r²SCAN run on B diffusion along the Σ5 (001) twist grain boundary in fcc Rh (remark: this method missed its lab check; may depend on the cell's width) finished: boron interstitial migration energy in the [-130] direction = 1.38 eV